Computed values

crystal; system; theory; remark; formation energy from the H-passivated site (charge +1) [eV]
Si dangling bond back-bonded to three O atoms near the Si(110)/SiO2 interface, model 2; 3.5 Å into the amorphous SiO2 from interface 1, Fermi level at the VBM of Si, against H2 molecules; HSE06 hybrid DFT; "one site in one model; not converged with the cell's size; not checked against measurements"; 1.14